Computed values

Q: What does r²SCAN give for CrTiVTe$_{4}$ in Cm?
A: The T$_{vis}$ (daylight, 10 nm thick film) is 41 %, the plasmonic figure of merit −ε′/ε″ at 633 nm is 0.00, the reflectance at 633 nm is 34 %, the polarization contrast in reflectance at 633 nm is 2 points, the mean interband contribution to Im ε between 800 and 2500 nm is 14.1 and the volume-normalized absorption cross-section of a small spherical particle in water, averaged over λ = 700–1350 nm is 5.9 μm² per μm³.

Task: estimate the r2SCAN+rVV10 result for ordered Sn$_{0.25}$Ge$_{0.75}$ in P-4m2.
Answer: T$_{vis}$ (daylight, 10 nm thick film) 29 %, plasmonic figure of merit −ε′/ε″ at 1550 nm 0.00, reflectance at 1550 nm 41 % and polarization contrast in reflectance at 1550 nm 0 points

Q: What does r²SCAN give for Bi$_{10}$Te$_{3}$ in R-3m?
A: The T$_{vis}$ (daylight, 10 nm thick film) is 8 %, the plasmonic figure of merit −ε′/ε″ at 633 nm is 0.00, the reflectance at 633 nm is 65 %, the polarization contrast in reflectance at 633 nm is 4 points, the mean interband contribution to Im ε between 800 and 2500 nm is 36.9 and the volume-normalized absorption cross-section of a small spherical particle in water, averaged over λ = 700–1350 nm is 2.5 μm² per μm³.

Q: What does r²SCAN give for TiPdSi in Pnma?
A: The T$_{vis}$ (daylight, 10 nm thick film) is 22 %, the plasmonic figure of merit −ε′/ε″ at 633 nm is 0.00, the reflectance at 633 nm is 55 %, the polarization contrast in reflectance at 633 nm is 11 points, the mean interband contribution to Im ε between 800 and 2500 nm is 40.1 and the volume-normalized absorption cross-section of a small spherical particle in water, averaged over λ = 700–1350 nm is 3.6 μm² per μm³.

Task: estimate the r²SCAN result for Sb$_{10}$Te$_{3}$ in R-3m.
Answer: T$_{vis}$ (daylight, 10 nm thick film) 8 %, plasmonic figure of merit −ε′/ε″ at 633 nm 0.17, reflectance at 633 nm 71 %, polarization contrast in reflectance at 633 nm 0 points, mean interband contribution to Im ε between 800 and 2500 nm 49.7 and volume-normalized absorption cross-section of a small spherical particle in water, averaged over λ = 700–1350 nm 2.1 μm² per μm³

Task: estimate the r²SCAN result for CaIn$_{2}$Bi$_{2}$ in P6$_{3}$/mmc.
Answer: T$_{vis}$ (daylight, 10 nm thick film) 19 %, plasmonic figure of merit −ε′/ε″ at 633 nm 0.00, reflectance at 633 nm 48 %, polarization contrast in reflectance at 633 nm 3 points, mean interband contribution to Im ε between 800 and 2500 nm 4.2 and volume-normalized absorption cross-section of a small spherical particle in water, averaged over λ = 700–1350 nm 1.54 μm² per μm³

Q: What does r2SCAN+rVV10 give for Cu$_{2}$TiTe$_{3}$ in C2/m?
A: The T$_{vis}$ (daylight, 10 nm thick film) is 31 %, the plasmonic figure of merit −ε′/ε″ at 1064 nm is 0.00, the reflectance at 1064 nm is 43 % and the polarization contrast in reflectance at 1064 nm is 5 points.

Task: estimate the r²SCAN result for NbCo2B in Pnma.
Answer: T$_{vis}$ (daylight, 10 nm thick film) 15 %, plasmonic figure of merit −ε′/ε″ at 633 nm 0.00, reflectance at 633 nm 60 %, polarization contrast in reflectance at 633 nm 8 points, mean interband contribution to Im ε between 800 and 2500 nm 52.8 and volume-normalized absorption cross-section of a small spherical particle in water, averaged over λ = 700–1350 nm 3.12 μm² per μm³

Task: estimate the r2SCAN+rVV10 result for GaSn2Bi in R3m.
Answer: T$_{vis}$ (daylight, 10 nm thick film) 32 %, plasmonic figure of merit −ε′/ε″ at 633 nm 0.00, reflectance at 633 nm 41 % and polarization contrast in reflectance at 633 nm 1 points

Q: What does r²SCAN give for ZrTe$_{5}$ in Cmcm?
A: The T$_{vis}$ (daylight, 10 nm thick film) is 41 %, the plasmonic figure of merit −ε′/ε″ at 633 nm is 0.00, the reflectance at 633 nm is 46 % and the polarization contrast in reflectance at 633 nm is 25 points.

Q: What does r²SCAN give for Hf$_{3}$C$_{2}$O in C2/m?
A: The T$_{vis}$ (daylight, 10 nm thick film) is 58 %, the plasmonic figure of merit −ε′/ε″ at 633 nm is 1.15, the reflectance at 633 nm is 67 %, the polarization contrast in reflectance at 633 nm is 12 points, the mean interband contribution to Im ε between 800 and 2500 nm is 25.0 and the volume-normalized absorption cross-section of a small spherical particle in water, averaged over λ = 400–700 nm is 32.5 μm² per μm³.

Task: estimate the r²SCAN result for Ti$_{3}$Ni$_{4}$P$_{4}$ in Pm.
Answer: T$_{vis}$ (daylight, 10 nm thick film) 22 %, plasmonic figure of merit −ε′/ε″ at 633 nm 0.00, reflectance at 633 nm 52 % and polarization contrast in reflectance at 633 nm 10 points

Q: What does r²SCAN give for SrSb$_{3}$O$_{6}$ in R-3?
A: The T$_{vis}$ (daylight, 10 nm thick film) is 92 %, the plasmonic figure of merit −ε′/ε″ at 633 nm is 0.00, the reflectance at 633 nm is 11 % and the polarization contrast in reflectance at 633 nm is 12 points.

Task: estimate the r²SCAN result for LuScO$_{2}$ in R-3m.
Answer: T$_{vis}$ (daylight, 10 nm thick film) 64 %, plasmonic figure of merit −ε′/ε″ at 633 nm 0.35, reflectance at 633 nm 46 %, polarization contrast in reflectance at 633 nm 43 points, mean interband contribution to Im ε between 800 and 2500 nm 12.6 and volume-normalized absorption cross-section of a small spherical particle in water, averaged over λ = 700–1350 nm 6.5 μm² per μm³

Task: estimate the r²SCAN result for Co2N in Pnnm.
Answer: T$_{vis}$ (daylight, 10 nm thick film) 19 %, plasmonic figure of merit −ε′/ε″ at 633 nm 0.17, reflectance at 633 nm 62 %, polarization contrast in reflectance at 633 nm 4 points and a* minus b* in the CIE L*a*b* colour space -3.9

Task: estimate the r²SCAN result for TaMnPd6 in P4/mmm.
Answer: T$_{vis}$ (daylight, 10 nm thick film) 14 %, mean interband contribution to Im ε between 800 and 2500 nm 45.0, volume-normalized absorption cross-section of a small spherical particle in water, averaged over λ = 700–1350 nm 3.05 μm² per μm³ and volume-normalized absorption cross-section of a small spherical particle in water, averaged over λ = 400–700 nm 9.6 μm² per μm³